Computed values

crystal, symmetry, system, theory, remark, result
the reaction SiCl4* → SiCl3* + Cl* on Si-terminated PtSi(011) (axes b < a < c) precovered with 5.1 Cl per nm², -, 1.58 nm² cell, harmonic transition-state theory on r²SCAN+rVV10//rev-vdW-DF2, "the same calculation in rev-vdW-DF2 missed its lab check on clean surfaces' barriers; the surface itself rearranges; the layer rearranges into a higher form than its reference, and a lower one may exist; the barrier may be too high, as the path starts above the reactants' lowest state", base-10 logarithm of the per-site reverse rate constant in s⁻¹ at 300 °C and unit coverages 5.6
carborundum, #186, "Mg_Si at the C-core 30° Shockley partial in the basal plane, 4H polytype, Burgers vector 1/3⟨1-100⟩, line along ⟨11-20⟩, glide plane (0001), core structure: glide set, with its core atoms paired along the line, one defect per 12.3 Å of line", HSE06 on r²SCAN geometries, not checked against measurements, "stable q (core site, E_F − E_V = E_g/2) -1 e; lowest-formation-energy charge state in the bulk crystal, E_F at midgap -2 e; charge transition level ε(0/-1) at the dislocation core, relative to the bulk VBM 0.88 eV; charge transition level ε(-1/-2) at the dislocation core, relative to the bulk VBM 1.84 eV; ε(+1/0) − E_VBM in the bulk 0.32 eV; ε(0/-1) − E_VBM in the bulk 0.68 eV"
diffusion of the Si self-interstitial along the coincidence interface of B20 CoSi(001) with N-terminated TiN(111), -, "lattices matched 6:15 by surface cells, in-plane rotation 0°, TiN lattice strained to fit by 1.5% and -2.4%", r2SCAN, "this method missed its lab check; an idealized interface; the defect's lowest form includes an antisite, and might come apart; the host has moments that may be an artifact; not relaxed in its magnetic state; r2SCAN probably overstates its magnetism; the interface was relaxed in a higher electronic state", migration energy along [100] 1.54 eV
amorphous hydrogenated silicon carbonitride (a-SiCN:H) containing 39 at.% hydrogen (Si36N22C28H54 model), -, "one CO2 molecule, at one cell's bottleneck, in a ring of 14 Si, 8 C and 6 N atoms, centred 1.98 Å from the nearest atom of the undisturbed glass, closest contact O to H 2.27 Å", transition-state theory on r²SCAN+rVV10, "not checked against measurements; the glass is a bond-switching model; may hold only below about 10^4 Pa; for the intact gas, which may also react with the glass; uncertain by an order of magnitude or more; a real film may be far more permeable", "log10 permeability coefficient (mol m⁻¹ s⁻¹ Pa⁻¹) for that cell at 25 °C, dilute gas -19.1"
monoclinic hafnium(IV) oxide, #14, "(Sc_Hf–Nb_Hf) defect complex, global-minimum configuration found for each charge state", r2SCAN, the supercell may bias an open shell's anisotropy; not checked against measurements, "biaxial strain coefficient of the formation energy ((001) plane, tensile strain positive) in charge state -1, Fermi energy at the valence-band maximum 4 meV/%; formation energy strain slope, uniaxial tension ∥ [100], q = -1, E_F − E_VBM = 0 -36 meV/%"
am-In2O3, -, "O atom (bonded to 4 In; to 3 In without the defect; 2.37 Å from the defect) at interstitial H (charge -1; as H on metal; nearest metals In at 1.8 Å, In at 2.0 Å, In at 2.9 Å, In at 3.1 Å and In at 3.1 Å)", HSE06 on r²SCAN geometries, such values missed their lab check; a learned potential made the glass; usually not the lowest form at this charge; includes a lasting rearrangement of the glass, ¹⁷O C_Q 3.75 MHz
H interstitial near SiO2 on both polar faces of Al0.25Ga0.75N, -, "within amorphous SiO2, 3.6 Å from interface 1 (Al0.25Ga0.75N (0001), metal face, against SiO2), bonding to 1 O for Q = +1 and to 1 Si for Q = -1", HSE06, one site in one model; a metastable level; the defect moves or rebonds away from this site; not converged with the cell's size; this method missed its lab check; includes rebonding, "ε_vert(0→-1) − E_VBM(Al0.25Ga0.75N) 2.74 eV; reorganization energy in the final charge state, q = 0 → -1 1.32 eV; ε_vert(-1→0) − E_VBM(Al0.25Ga0.75N) 0.15 eV; reorganization energy in the final charge state, q = -1 → 0 1.27 eV; mass-weighted displacement ΔQ between charge states 0 and -1 8.9 amu^½ Å"
N vacancy near the amorphous Al2O3/amorphous Si3N4 interface, -, "within a-Si3N4, 3.1 Å beyond interface 2, first shell of 3 Si", HSE06, one site in one model; a metastable level; the glass itself may hold the carrier; the carrier is trapped on other atoms nearby; this method missed its lab check; includes rebonding, "charge transition level above the a-Si3N4 VBM for +3 → +2, at the fixed geometry of the initial charge state 2.81 eV; reorganization energy in the final charge state, q = +3 → +2 2.40 eV; mass-weighted displacement ΔQ between charge states +3 and +2 7.4 amu^½ Å"
"Ga/H/Si(100)-(2×1) (single Ga adatom, one H per dimer atom)", -, -, HSE06//r²SCAN+rVV10, the same calculation in r2SCAN+rVV10 missed its lab check on barriers, "surface migration energy by the hopping mechanism, easiest direction 0.111 eV; activation energy for adatom hopping in the second easiest direction 0.173 eV"
aqueous reaction H2O2 + H10O7Si5 (SMILES O[Si]1(O)O[SiH2]O[SiH2]O[SiH2]O[SiH2]O1) → Si(OH)2(OOH)(OSiH2OSiH2OSiH2OSiH2OH), -, "pure water as a continuum only, non-dissociated solutes at 1 mol/L", ωB97M-V/C-PCM//B3LYP-D4, checked against only a few measurements, Gibbs free energy change for the reaction at 25 °C 47.7 kJ mol⁻¹
amorphous In-Zn oxide (In:Zn = 1:2), -, "O atom (bonded to 2 In and 2 Zn; 3.71 Å from the defect) at an O vacancy (charge +2; the missing O was bonded to 2 In and 2 Zn; nearest metals Zn at 1.7 Å, In at 2.2 Å, In at 2.3 Å, Zn at 2.9 Å and Zn at 3.2 Å)", HSE06 on r²SCAN geometries, such values missed their lab check; a learned potential made the glass, ¹⁷O C_Q 1.79 MHz
interstitial Cl in the subsurface of Al-terminated NiAl(100), -, "1.5 Cl atoms/nm², lowest-energy site 2.15–4.3 Å below the surface", rev-vdW-DF2, "this method missed its lab check on pure metals; a host atom moved far off its site; metastable, as a structure with a displaced host atom lies over 1 eV lower", relative energy vs. surface Cl 7.15 eV
clean surface of InGaZnO4 in the amorphous phase, -, "C atom (bonded to H and 2 C; one of 3 alike) of intact adsorbed pyridine, adsorbed at an areal density of 0.86/nm²", r²SCAN ΔSCF on r²SCAN+rVV10 geometries, "not checked against measurements; one small patch, and a learned potential made the glass", "shift in C 1s binding energy relative to C with H and 2 C neighbours in gas-phase pyridine, averaged over 3 such atoms 0.65 eV; initial-state part of the C 1s shift (relative to C bonded to H and 2 C in gaseous pyridine, a mean over 3 such atoms) 1.68 eV; final-state (screening) part of the C 1s shift (relative to C bonded to H and 2 C in gaseous pyridine, a mean over 3 such atoms) -1.03 eV"
first reaction intermediate in the aqueous-phase scission of the Si–Ge linkage of SiH2(GeH3)–GeH3 (modelling SiGe) by F⁻, -, "2 further explicit waters, etchant at 1 mol/L, associative path; at this point: adduct", ωB97M-V/SMD//B3LYP-D4, -, Wiberg bond order between the central Si and the leaving Ge 0.80; IAO charge on the central Si atom 0.56 e; IAO atomic charge on the departing Ge atom 0.03 e; Si-F Wiberg bond order (new bond) 0.27
isolated Mn adatom on Mo(110) under 3% biaxial tensile strain, -, -, r²SCAN+rVV10, -, "nearest-neighbour distance to Mo at the preferred adsorption site 2.60 Å; adatom height at the lowest-energy site, relative to the outermost atom of the clean surface 2.01 Å; Bader charge at the most stable site 0.20 e; unsigned Hirshfeld spin moment of the adatom in its ground-state adsorption site 4.40 Bohr magnetons"
theta-aluminum(III) oxide, -, "(V_Al–Hf_Al) defect complex, charge +1, spin 3/2, on the Al site with 4 O at a mean 1.77 Å and the Al site with 4 O at a mean 1.77 Å, about Cs symmetry, nucleus: O with 2 Al at 1.80 to 1.89 Å, with the most spin, mean of 2 alike", HSE06, the ground state is unsure, isotropic part of the ¹⁷O hyperfine tensor -17.5 MHz; A_dip(¹⁷O) (A∥ = A_iso + 2A_dip) -42.4 MHz; C_Q(¹⁷O) -14.2 MHz; EFG asymmetry parameter η 0.39; local spin population from Voronoi analysis 0.836 electrons; atomic s spin population ρ_s (PAW sphere) 0.013 electrons
interstitial H near the interface of SiO2 on relaxed Si0.5Ge0.5(001), -, "8.6 Å into the Si0.5Ge0.5 from interface 1, bonded to 2 Si at charge +1, bonded to 1 Si at charge -1", HSE06, one site in one model; this method missed its lab check, "A_iso(29Si) of the atom with the highest spin population, q = 0 -184.5 MHz"
"O vacancy near the interface of a HfO2 and SiO2 bilayer on Si(001), HfO2 outermost", -, "1.7 Å into the amorphous SiO2 from interface 3, the second interface of SiO2 with HfO2, at a site bonded to 2 Si, Fermi level at the VBM of Si, against O2 molecules", r2SCAN, one site in one model; not checked against measurements, "ΔE_f, charge state +1 7.15 eV; ΔE_f, charge state 0 5.91 eV"
tetragonal strontium titanium trioxide, -, "point defect Mo_Ti, net spin moment: 2 μB for charge 0, 3 μB for charge -1", r2SCAN, "the carrier changes its orbital on the way; depends on the cell's size; may include a distortion of the host itself; such barriers missed their lab check, and real ones can be far lower", "height of the crossing point above the initial-state minimum in the configuration coordinate diagram, electron capture at q = 0 0.07 eV; Marcus barrier height for electron trapping at the defect with charge 0 0.07 eV; ΔE_b for h⁺ capture (Marcus), initial charge state -1 1.32 eV"
rhodium monosilicide, #62, "point defect Zn_Rh, chemical-potential range limited by precipitation of the pure elements or by vacancies forming spontaneously, without other compounds as competing phases", r2SCAN, not checked against measurements, "Zn impurity formation energy in the Rh-rich limit, referenced to bulk Zn 2.06 eV; Zn impurity formation energy in the Si-rich limit, referenced to bulk Zn 0.37 eV"
"the aqueous conversion of [ZnI2(H2O)2] (tetrahedral, singlet) to [ZnI2(H2O)3] (trigonal bipyramidal, singlet)", -, balanced by liquid water, ωB97M-V/SMD//B3LYP-D4 with no outer waters, not checked against measurements, standard Gibbs free energy change at 25 °C 7.2 kJ mol⁻¹
tetragonal (P42/nmc) Hf0.5Zr0.5O2:Tb with Tb at a cation-site fraction of 18.8% and compensating V_O at an O-site fraction of 4.69%, -, "fully relaxed, single Hf13Zr13Tb6O61 SQS", PBEsol, "not checked against measurements; the tetragonal cell is distorted, and is tetragonal only on average; nearer to cubic than to tetragonal", mean optical dielectric constant 5.17
gallium mononitride, #186, "ordered alloy with Sc substituting for 1 of 4 Ga atoms, WZ, Ga3ScN4 cell, P3m1, net charge 0, full Sc (0001) planes, pure shear on the (10-10)[-12-10] slip system, other σ_ij relaxed", RPBE, "not checked against measurements; a metastable form, as the cell has a lower one with no load; earlier instabilities weren't tested", theoretical shear strength at the first true-stress peak 12.7 GPa; engineering shear strain γ at the ideal shear strength 24.5 %; Δτ_ideal/τ_ideal(pure host) -31.4 %
reaction Ru(C6H6)(tmm)* → Ru(tmm)* + C6H6* on Ru(0001) precovered with 7.5 NH per nm², -, "1.59 nm² cell, tmm: trimethylenemethane", harmonic transition-state theory on optB88-vdW//rev-vdW-DF2, "the same calculation in rev-vdW-DF2 missed its lab check on clean surfaces' barriers; the layer has a lower arrangement that the search missed; the path may rise further; any barrier to entering the layer is left out; only an estimate, as no saddle converged; may be too fast, as any rise to the separated fragments isn't counted", "log10 of the reactive sticking probability at 300 °C, assuming no blocking by the layer -5.6"
TaSi2, P6222, Sb on Si's site, r2SCAN, not checked against measurements, dissolution energy of Sb with elemental bulk Sb and Si as reference states 1.95 eV
CH3C* → CH3* + C* on the Ni/Si-terminated (010) facet of NiSi in the b < a < c axis setting, -, -, harmonic transition-state theory on rev-vdW-DF2, "this method missed its lab check on barriers; the barrier may be too low, as DFT didn't follow the whole path", log10 of the forward rate constant in s⁻¹ at 200 °C -0.6; log10 of the forward rate constant in s⁻¹ at 300 °C 1.8; log10 of the forward rate constant in s⁻¹ at 400 °C 3.5; base-10 logarithm of the per-site reverse rate constant in s⁻¹ at 300 °C and unit coverages 2.3
ZrSiO4, I41/amd, "vacancy of Zr next to interstitial H, charge -3, C1 symmetry, local vibrational mode: the only one, mainly a stretch of O-H", r2SCAN, -, "ω_harm 3573 cm^-1; harmonic wavenumber with deuterium substituted for the hydrogen atom of the defect 2605 cm^-1; ω_harm (¹⁶O→¹⁸O, one O at 0.97 Å from defect H) 3561 cm^-1"
organosilica glass (SiCOH) with Si:CH3 = 3:1 (model composition Si30C10O55H30), -, "reaction Si-CH3 + H2S → Si-SH + CH4 of one molecule with one Si-CH3 bond, single typical site: bond length 1.84 Å, Si under attack with 3 O and 1 C neighbors, departing C with 3 H and 1 Si neighbors and angles to the bond of 107°, 113° and 114°", r²SCAN on r²SCAN+rVV10 geometries, "barely checked against measurements; the glass is a bond-switching model; probably about 0.2 eV too low, to judge by coupled cluster on molecules", TS energy (relative to the isolated molecule and bare glass) 2.54 eV; ΔE‡ relative to the molecule's lowest minimum beside the bond 2.73 eV
interstitial C near the interface of SiO2 on the polar faces of 4H-SiC (model 3), -, "4.9 Å into the amorphous SiO2 from interface 1, the Si face, (0001), of 4H-SiC against SiO2, bonded to 1 O + 1 Si at charge +2, bonded to 1 O + 2 Si at charge -1, Fermi level at the VBM of 4H-SiC, against graphite", r2SCAN, one site in one model; includes a wider rearrangement of the stack; the defect moves or rebonds away from this site; not converged with the cell's size; its depth differs with its charge; not checked against measurements, "ΔE_f, charge state +2 4.82 eV"
"tungsten (110) surface, bare before adsorption, with 7.1 × 10¹⁴ S atoms/cm² adsorbed", -, "reaction S(g) → S(surface), lateral cell area of 0.85 nm²", rev-vdW-DF2//r²SCAN+rVV10, r2SCAN+rVV10 missed its lab check, mean energy change of the reaction on going from zero to this coverage -6.13 eV
wurtzite ZnO, P63mc, Cd on Zn's site, DD-RSH-CAM, this charge state isn't settled, "nearest-neighbour distance d_NN of Cd (neighbour: O), charge +2 2.06 Å; Cd off-site displacement, q = +2 0.59 Å"
an extra Li atom in amorphous MoN, -, "relaxed from the largest voids, mean over sites", r2SCAN, not checked against measurements; a learned potential made the glass; the glass settled further at some sites, solution energy relative to bulk Li -0.93 eV